Computed values

Calculations on ordered PbSnSe₀.₅S₀.₅Te [Pmm2, orthorhombic] with DFT (LDA) (remark: doubtful: it includes the strain energy of another functional's geometry) yield a mixing enthalpy with respect to Pmm2 PbSnSeTe and Pmm2 PbSnSTe of 7.575 meV atom⁻¹.